Calculated properties

We ran PBEsol+DMFT on Mn4GaAl in Cmmm and found that its calculated band gap is 0.00 eV. We ran DFT-r2SCAN on the point defect As_V in L12 VCo3 (site fraction 1/8) and found that its substitution energy is 0.83 eV. We ran DFT-HSE06 on PdNiSn in P21/m and found that its density of states within about 0.4 eV of the Fermi level is 0.246 states/eV per atom. We ran DFT-r2SCAN on the point defect V_Sr⁰ in SrCaMgPSb in Cmc21 (30-atom cell, μi = μi(pure element)) and found that its defect formation energy is 4.71 eV. When the point defect Pt_Pd (15-fold site) in V3Pd4 in Cmmm (site fraction 1/16) is calculated with DFT-HSE06 (remark: doubtful: it includes the strain energy of another functional's geometry), the substitution energy is -0.47 eV. We ran DFT-PBEsol on In2Al4PSb5 in P1 and found that its calculated widest gap near the Fermi level is 0.352 eV and its calculated gap between filled and empty levels is 0.352 eV. When the (0001) surface of NiCu2 in P-3m1 (slab thickness = 6.1 Å) is calculated with PET-OMat-S (machine-learned potential), the surface energy is 1.56 J/m2. When Rh5NiS8 in I-4m2 is calculated with MS-PBEl, the density of states within about 0.4 eV of the Fermi level is 0.542 states/eV per atom. We ran DFT-r2SCAN on a (110) film of TiAu2Al (~9 Å thick, outermost Al replaced by In) and found that its density of states within about 0.2 eV of the Fermi level is 0.532 states/eV per atom, its spin polarisation near the Fermi level is 29.10 % and its largest spin moment on one atom is 0.863 μB. We ran DFT-PBEsol on Ca2HgO3 in Immm and found that its volume is 13.7 Å³/atom. When Zn4Se2STe in I-42m is calculated with DFT-r2SCAN, the mean electron mass is 0.14 m_e. We ran DFT-PBEsol on the point defect Bi_S (site 2 of 3) in Pb6S5Te in P-3m1 (site fraction 1/15) (remark: doubtful: the moment doesn't fit the electron count, so bands are partly filled on this k-mesh) and found that its net spin moment of the cell is 0.778 μB and its largest spin moment on one atom is 0.128 μB. We ran MS0 on Li3Ba2NbN4 in C2/c (remark: doubtful) and found that its mean electron mass is 1.42 m_e. When the point defect V_Nd⁰ in hexagonal NdH3O3 (28-site supercell) is calculated with OFR2, the density of states within about 0.4 eV of the Fermi level is 0.435 states/eV per atom, the spin polarisation near the Fermi level is 81.09 %, the net spin moment of the cell is 6 μB and the largest spin moment on one atom is 1.924 μB. We ran r²SCAN+SOC on SrAuF4 in I4/mcm and found that its density of states within about 0.4 eV of the Fermi level is 0.448 states/eV per atom. We ran DFT (LDA) on the (10-10) surface of Sc2InN in P63/mmc (slab thickness = 5.6 Å) and found that its density of states within about 0.2 eV of the Fermi level is 0.952 states/eV per atom.